yttrium dioxycarbonate [Ama2]; r2SCAN meta-GGA; minimum carbon–oxygen bond distance d<sub>min</sub>: 1.27 Å; minimum yttrium–oxygen bond distance d<sub>min</sub>: 2.28 Å